First-principles data

HSE06 gives the Cu<sub>Mg</sub> defect in MgZnSe<sub>2</sub> in P-4m2 (alloy with an ordered atomic arrangement) (remark: this method missed its lab check on levels) a free-to-bound emission linewidth at room temperature (electron capture in charge state 0) of 0.28 eV.
DD-RSH-CAM gives the Pt<sub>Ga</sub> defect in Ga<sub>3</sub>AlP<sub>4</sub> in P-43m (alloy with an ordered atomic arrangement) a free-to-bound emission linewidth at room temperature (electron capture in charge state 0) of 0.26 eV.
HSE06 gives the Ta<sub>Al</sub> defect in Al<sub>8</sub>SbAs<sub>7</sub> in F-43m (site 16e of an ordered alloy, 4 As neighbours, ⟨d⟩ = 2.48 Å) a free-to-bound emission linewidth at room temperature (electron capture in charge state +1) of 0.20 eV.
DD-RSH-CAM predicts that the Ag<sub>Cd</sub> defect in Mg<sub>3</sub>CdTe<sub>4</sub> in P-43m (alloy with an ordered atomic arrangement) (remark: a charge may not be stable; a lower state may be missing; this method missed its lab check on levels) has a free-to-bound emission linewidth at room temperature (electron capture in charge state 0) of 0.29 eV.
HSE06 predicts that interstitial Ni in MgAl2O4 spinel in Fd-3m (remark: a lower state may be missing; this method missed its lab check on levels) has a free-to-bound emission linewidth at room temperature (hole capture in charge state +1) of 0.88 eV.
HSE06 predicts that the Ir<sub>Hf</sub> defect in 1T-HfS<sub>2</sub> has a free-to-bound emission linewidth at room temperature (electron capture in charge state 0) of 0.32 eV.
DD-RSH-CAM gives K on Sc's site in cubic Sc2O3 in Ia-3 (on the 8a site with 6 O neighbours at a mean 2.12 Å) (remark: a charge may not be stable) a free-to-bound emission linewidth at room temperature (electron capture in charge state -1) of 0.76 eV.
HSE06 gives the Ir<sub>In</sub> defect in In<sub>3</sub>AlAs<sub>4</sub> in P-43m (alloy with an ordered atomic arrangement) a free-to-bound emission linewidth at room temperature (electron capture in charge state +1) of 0.24 eV.
DD-RSH-CAM predicts that the Ni<sub>Ga</sub> defect in GaAl<sub>3</sub>P<sub>4</sub> in P-43m (alloy with an ordered atomic arrangement) (remark: this method missed its lab check on levels) has a free-to-bound emission linewidth at room temperature (electron capture in charge state 0) of 0.25 eV.
DD-RSH-CAM gives the As<sub>F</sub> defect in fluorite CaF<sub>2</sub> (remark: a charge may not be stable) a free-to-bound emission linewidth at room temperature (hole capture in charge state +2) of 0.81 eV.
DD-RSH-CAM predicts that the Cr<sub>Al</sub> defect in Al<sub>2</sub>SbAs in P-4m2 (alloy with an ordered atomic arrangement) (remark: this method missed its lab check on levels) has a free-to-bound emission linewidth at room temperature (hole capture in charge state -1) of 0.25 eV.
HSE06 predicts that Ru on Al's site in InAl3P4 in P-43m (an ordered alloy) has a free-to-bound emission linewidth at room temperature (electron capture in charge state +1) of 0.26 eV.
DD-RSH-CAM gives the Ar<sub>i</sub> defect in rhombohedral YOF (remark: a lower state may be missing; the carriers may be the host's own; a charge may not be stable; this method missed its lab check on levels) a free-to-bound emission linewidth at room temperature (electron capture in charge state +1) of 0.80 eV.
DD-RSH-CAM predicts that the Sc<sub>Li</sub> defect in LiNbO3-type LiTaO<sub>3</sub> has a free-to-bound emission linewidth at room temperature (hole capture in charge state +1) of 0.69 eV.
HSE06 predicts that a Bi-for-Al substitution in Al7BN8 in Cm (an ordered alloy, on the 4b site with 4 N neighbours at a mean 1.88 Å) has a free-to-bound emission linewidth at room temperature (electron capture in charge state +1) of 0.65 eV.
DD-RSH-CAM predicts that the Fe<sub>Ta</sub> defect in B-Ta<sub>2</sub>O<sub>5</sub> (remark: this method missed its lab check on levels) has a free-to-bound emission linewidth at room temperature (electron capture in charge state -1) of 0.81 eV.
HSE06 predicts that the Mn<sub>Al</sub> defect in B3 AlP (remark: this method missed its lab check on levels) has a free-to-bound emission linewidth at room temperature (electron capture in charge state 0) of 0.27 eV.
DD-RSH-CAM predicts that the C<sub>S</sub> defect in Ge<sub>4</sub>SeS<sub>3</sub> in P-1 (ordered alloy, Wyckoff position 2i, coordinated by 3 Ge at an average distance of 2.43 Å) (remark: a charge may not be stable) has a free-to-bound emission linewidth at room temperature (electron capture in charge state -1) of 0.29 eV.
DD-RSH-CAM gives the Rh<sub>Li</sub> defect in ferroelectric LiNbO<sub>3</sub> a free-to-bound emission linewidth at room temperature (electron capture in charge state +3) of 0.68 eV.
DD-RSH-CAM predicts that Bi on Al's site in Ga7AlAs8 in F-43m (an ordered alloy) has a free-to-bound emission linewidth at room temperature (hole capture in charge state 0) of 0.22 eV.
HSE06 predicts that substitutional vanadium on the Al site in InAl<sub>7</sub>N<sub>8</sub> in Cm (atomically ordered alloy, substitution at the 4b Wyckoff site, 4 neighbouring N atoms, average site–N distance 1.90 Å) (remark: this method missed its lab check on levels) has a free-to-bound emission linewidth at room temperature (electron capture in charge state +1) of 0.67 eV.
HSE06 predicts that the Sn<sub>Zn</sub> defect in MgZn<sub>3</sub>Se<sub>4</sub> in P-43m (alloy with an ordered atomic arrangement) has a free-to-bound emission linewidth at room temperature (electron capture in charge state +2) of 0.42 eV.
HSE06 predicts that the As<sub>La</sub> defect in rhombohedral LaAlO<sub>3</sub> in R-3c has a free-to-bound emission linewidth at room temperature (hole capture in charge state -1) of 0.78 eV.
HSE06 predicts that the Mo<sub>Si</sub> defect in ZrSiO<sub>4</sub> in I4<sub>1</sub>/amd has a free-to-bound emission linewidth at room temperature (electron capture in charge state +2) of 0.83 eV.